Computed values

Formula	Symmetry	Case	Theory	Remark	Calculated band gap [eV]	expt.
UZn₂P₂O₁₀	#12	-	r2SCAN	-	2.0	-
Heusler Co₂FeSi	-	-	r2SCAN	-	0.0	-
MnGeI₄	#12	-	LDA	-	1.3	-
Ba4Zr3S10	I4/mmm	-	vdW-DF2	-	0.6	-
InSbSe₂	#160	on the lattice of InSbS2	optB88-vdW	-	0.0	-
Rb₂K₂Zn₂SiGe	#8	-	HSE06	-	0.8	-
MgBe₄SSe₄	#160	-	evGW@r2SCAN	-	3.6	-
C₃H₃IN₂O₃	#11	at 3 GPa	r2SCANh	-	3.3	-
CeRu2BP	Cmcm	-	HSE06	-	0.0	-
CaRu₂S₅O	#8	+1% uniaxial strain along [100]	r2SCAN	-	0.0	-
Mg₂Hg₂S₃Te	#160	-	vdW-DF-C09	-	0.0	-
Cr6IrRh	Pm-3	-1% biaxial strain in the (001) plane	PBEsol	-	0.0	-
yavapaiite-type SrGeP₂O₈	#12	+2.4% biaxial strain in the (001) plane, other dimensions held	HSE06	-	6.0	-
GaBrF	#2	-	HSE06+D3(BJ)	-	3.7	-
PdCuSn₄	#123	+1.5% uniaxial strain along [001], other dimensions held	r2SCAN	-	0.0	-
KCdN3O6	R3	-	HSE06	-	4.0	-
PtNi2Cu3	Amm2	-	PBEsol	-	0.0	-
Mg₄ZnTe₅	#160	-	HSE06	-	2.6	-
GaSeTe	#1	-	HISS	-	1.8	-
SnBr₄	#15	at 8 GPa	PBEsol+D3(BJ)	-	1.9	-
SnMo₃Se₂Te₆	#156	-	M06-SX	-	0.0	-
Ba₄Pd	#221	on the lattice of Ba4Ni	r2SCAN	-	0.0	-
Nb₄GaC₂P	#187	at 4.5 GPa	r2SCAN	-	0.0	-
CdZn₂S₂Se	#160	-	PBEsol+D3(BJ)	-	0.6	-
VSn₄	#121	-	PBEsol+DMFT	-	0.0	-
W₂CrSe₄Te₂	#156	+0.75% biaxial strain in the (0001) plane	HSE06	-	1.1	-
TiPtNi2Si4	Pm	-	LAK	-	0.0	-
D022 TaAl₃	#139	-	HSE06	-	0.0	band gap = 0 eV (metallic, no gap)
Hf3TiO8	R-3m	at 12 GPa	r2SCAN	-	2.4	-
Ba₄AsI₅	#71	-	HSE06	-	2.2	-
PtPd2Au	P4/mmm	+1% biaxial strain in the (001) plane	HSE06	-	0.0	-
Ge₃Si₆C₅	#160	-	GFN1-xTB (tight binding)	doubtful: it relaxed to a cell whose proportions differ from the given one's by over 8%	0.0	-